DFT results

* ordered AlP₀.₈Sb₀.₂ in Imm2, no. 44, using the Ga₅P₄Sb cell parameters: DFT (PBEsol) (remark: without LO-TO splitting) top zone-centre optical mode 446 1/cm